AgThNb2O3N3 (R3) by HSE06 -> ΔEf -1.7 eV per atom
FeCo4Ni (P-6) by r²SCAN -> volume 11 A^3/atom
Y3GaTe6 (Cmc21), temperature: 900, bands: hse06, carriers: holes, doping: 19 by r²SCAN's bands fitted to HSE06's (with spin-orbit coupling) -> band-gap energy of the bands employed, from HSE06 with spin-orbit coupling (SOC) 1.21 eV
PbLuCuSe3 (Pnma) by HSE06 -> total magnetic moment per atom 0.0 Bohr magnetons per atom
CdIn4P4Se (R3m) by HSE06 -> calculated min. direct gap 1.25 eV
CuTa3O8 (Pmma) by r²SCANh -> volume 12 A^3/atom
TeSe3 (P3121) by r²SCAN -> calculated band gap 1.1 eV
LiCuS (F-43m), carriers: holes, per-atom: 0.05 by r²SCAN -> r2SCAN Tc for p-type doping of 0.05 holes per atom 0.0 K, superconducting critical temperature Tc at a hole doping of 0.05 per atom (anisotropic theory, r2SCAN) 0.0 K, r2SCAN electron-phonon coupling constant λ at a doping of 0.05 holes per atom 0.13, logarithmic average phonon frequency ω_log at 0.05 holes per atom in r2SCAN 21.0 meV
(011)-oriented SmHgW2O8 surface (P-1) by r²SCAN+rVV10 -> surface energy σ 0.6 J m-2
Sc3Ru3GeSi2 (P-62m), element: Ge by r²SCAN, harmonic -> one-dimensional root-mean-square displacement of germanium at 298 K from r2SCAN 0.065 Å
(110)-oriented AlTi2Nb2N5 surface (I4/mmm) by r²SCAN -> surface energy σ 1.4 J m-2
CuSiB6 (Cmce) by HSE06 -> calculated min. direct gap 1.97 eV
ZnBeO2 (P41212), wavelength: 193, thickness: 1200, diameter: 40, bias: 3, gap: HSE06, bands: semilocal, electron mobility: 186 by AMSET (on r²SCAN's bands) (remark: with an input set by hand) -> μp in the photodiode 10.6 cm² V⁻¹ s⁻¹
Pb4HfSn2TeO13 (P21), (110) surface by r²SCAN -> surface energy σ 1.0 J m-2
CdZnS2 (R3m) by rev-vdW-DF2 -> total magnetic moment per atom 0.0 Bohr magnetons per atom
(100)-oriented xenotime-type scandium phosphate surface by r²SCAN -> surface energy σ 0.8 J m-2
(001)-oriented LiMg2SbP surface (P21) by r²SCAN+rVV10 -> surface energy σ 0.6 J m-2
Ba3CaMg5Bi6 (Cm) by HSE06, with r²SCAN's spin-orbit correction -> calculated bandgap of the photodiode absorber 0.58 eV
TlCdZn2O4 (I-42m) by r²SCAN (remark: the magnetic order is undecided) -> total magnetic moment per atom 0.0 Bohr magnetons per atom
Mn8FeGe7N16 (I-4) by r²SCAN -> modulus of rigidity 72 GPa, modulus of elasticity in tension 187 GPa
Hg2Si3S8 (P-4) by r²SCAN+rVV10 -> crystal density 4.16 g/cm^3, E_compound − E_competing phases 30 meV per atom, cohesive energy per atom 3.69 eV per atom
Au (P-3) by r²SCAN -> ΔEf 0.0 eV per atom
Cs2CaH4 (I4/mmm) by HSE06 -> ΔEf -0.4 eV per atom
HfTaN2 (P63/mmc) by r²SCAN -> rms Fermi velocity 5.07 10⁵ m/s, plasma energy along the a direction 4.77 eV, unscreened plasma frequency along b 4.77 eV, plasma frequency along the c axis 5.94 eV